formula	symmetry	system	method	remark	maximum PF/τ at 300 K [×10¹⁰ W/(m K² s)]	maximum PF/τ at 600 K [×10¹⁰ W/(m K² s)]	maximum PF/τ at 900 K [×10¹⁰ W/(m K² s)]
Na3TlO2	Pnma	holes	HSE06 with spin–orbit coupling	-	11	22	28
BaAl4S7	Pmn21	p-type transport	r2SCAN with spin–orbit coupling	-	6.8	10	11
CsCl-type LiAg	-	free carriers (electrons)	r2SCAN with spin–orbit coupling	The undoped crystal's own electrons and holes change the coefficient by 10 μV/K or more up to 10²¹ per cm³ at 300 K, up to 10²¹ at 600 K and up to 10²¹ at 900 K, and the second set's often at heavier doping and lower temperature too. Those values hang on the overlap, and on giving electrons and holes the same relaxation time. r2SCAN can close a real gap. HSE06 gives these bands no gap	1.4	4.8	9.9
Na2CN2	C2/m	electrons	r2SCAN with spin–orbit coupling	-	3.6	10	18
Li2CaHfF8	I-4	p-type transport	HSE06 with spin–orbit coupling	The holes are so heavy that they may hop rather than move in bands, which the calculation assumes	16	15	13
tetragonal BaCu2S2	-	p-type transport	r2SCAN with spin–orbit coupling	The undoped crystal's own electrons and holes change the coefficient by 10 μV/K or more up to 10¹⁸ per cm³ at 600 K and up to 10¹⁹ at 900 K, and the second set's often at heavier doping and lower temperature too. Those values, of which some even have their sign reversed, hang on the gap, and on giving electrons and holes the same relaxation time. r2SCAN usually makes a gap too narrow. HSE06 gives these bands a gap of 1.45 eV	22	49	65
MgZr4O9	C2/m	electrons	r2SCAN with spin–orbit coupling	-	3.4	5.7	6.9
wurtzite-derived Mg2SbN3	Cmc21	p-type transport	HSE06 with spin–orbit coupling	-	7.4	22	36